Calculated properties

## rutile tin(IV) oxide (space group P4_2/mnm), Ga replacing Sn next to an O vacancy defect, charge +2, spin 1/2, about Cs symmetry, nucleus: Sn with 6 O at 2.02 to 2.21 Å, 2.21 Å from the atom with the most spin
DFT-HSE06 results
remark: the isotropic part lacks core polarization
smallest-magnitude ¹¹⁹Sn A-tensor principal component: 92.7 MHz
intermediate-magnitude principal value of the ¹¹⁹Sn hyperfine tensor: 95.3 MHz
principal ¹¹⁹Sn hyperfine coupling constant of largest magnitude: 108 MHz